We ran DFT (PBEsol) on a free-standing 2D crystal of WNbS2Se2 [Cm] (2 layers) (remark: doubtful) and found that its E_vac − EF is 5.49 eV.
When the point defect Bi_Nb (next to 2 C and 4 N) in WNb2CN2 [Amm2] (1 in 10) is calculated with r²SCAN+SOC (remark: doubtful: it includes the strain energy of another functional's geometry), the substitutional energy is 7.29 eV.
When the (100) MgKSb surface [P4/nmm] (4.8 Å film) is calculated with HSE06@PBE, the CBM depth below vacuum is 1.85 eV.
When a free-standing 2D crystal of Cr2Si2TeS5 is calculated with DFT-LDA (remark: not the ground state; doubtful: it includes the strain energy of another functional's geometry), the ΔHf is -0.56 eV atom⁻¹.
We ran MACE-MPA-0+D3(BJ) (machine-learned potential) on the point defect V_P (q = 0) in cristobalite-like BPO4 (48-atom cell, from the pure elements) and found that its E_f is 15.26 eV.
When a sheet of Hf2Se3S is calculated with optB88-vdW (remark: doubtful), the CBM depth below vacuum is 5.29 eV.
We ran DFT-LDA on ZnMgO2 [Cmmm] and found that its ΔHf is -2.34 eV atom⁻¹.
We ran DFT (PBE) on the (11-20) TaSiC2 surface [R3m] (9.6 Å film) and found that its surface energy per unit area is 1.79 J/m^2.
We ran MACE-MPA-0 (machine-learned potential) on InGaAlAs3 [P3m1] and found that its ΔHf is -0.34 eV atom⁻¹.
When the point defect V_S (q = 0) in CuLi5O2S [P4/mmm] (36-atom cell, from the pure elements) is calculated with AM05 (remark: doubtful: it includes the strain energy of another functional's geometry), the E_f is 4.75 eV.
When the (100) surface of MoP2 [C2/m] (11.1 Å film) is calculated with DFT (PBEsol), the surface energy per unit area is 1.74 J/m^2.
We ran r2SCAN meta-GGA on Sn5Ba2Ge [Amm2] and found that its D(E) averaged from about 0.4 eV below to about 0.4 eV above EF is 0.396 states/eV per atom.
We ran r²SCAN+rVV10 on NbSiC2 [R3m] and found that its D(E) averaged from about 0.2 eV below to about 0.2 eV above EF is 0.444 states/eV per atom and its average vF is 3.412 10⁵ m/s.
We ran HSE06@PBE on the (11-20) surface of wurtzite SiGe [P63mc] (9.9 Å film, hydrogen-capped) and found that its CBM depth below vacuum is 2.98 eV.
We ran MS2 on the (010) Ge2STe surface [Cm] (6.0 Å film) (remark: doubtful: it includes the strain energy of another functional's geometry) and found that its surface energy per unit area is 0.38 J/m^2.
When the (110) Ru2TaSc surface [Fm-3m] (6.7 Å film) is calculated with DFT (PBEsol) (remark: doubtful), the Fermi-level density of states is 0.948 states/eV per atom.
When the point defect Si_Al in GaAlO3 [R3c] (12.5% Si) is calculated with r2SCAN meta-GGA, the lattice parameter along the a axis is 4.893 Å, the unit cell dimension c is 13.18 Å, the average distance from the impurity site to the 6 nearest atoms is 1.824 Å and the relative change in volume per atom is 0.779 %.
When the point defect B_i (q = 0) in tsumoite (BiTe) (36-atom cell, Bi-rich) is calculated with PBE+D3(BJ), the E_f is 3.26 eV.
When AlInScN3 [P3m1] is calculated with SevenNet-0+D3(BJ) (machine-learned potential), the compression modulus is 189 GPa.
When Ni2FeMn [I-4m2] is calculated with PET-OMat-S (machine-learned potential) (remark: not the ground state), the compression modulus is 52 GPa.
We ran vdW-DF-C09 on the (11-20) Pb5SSe2Te2 surface [R3m] (6.6 Å film) (remark: doubtful: it includes the strain energy of another functional's geometry) and found that its surface energy per unit area is 0.67 J/m^2.
When CdS [P63mc] is calculated with HSE06 hybrid DFT, the theoretical minimum direct energy gap is 2.129 eV. As measured, CdS (sphalerite, F-43m) has a band gap of 2.42 eV (298 K).
We ran optB88-vdW on the (11-20) C40 WSi2 surface (3.1 Å film) and found that its E_vac − EF is 4.74 eV. Experiment gives WSi2 (I4/mmm) a work function of 4.62 eV.
When Cd2SSe [Pmn2_1] is calculated with PET-MAD-S 1.6 (machine-learned potential), the V/N is 27.0 A^3/atom.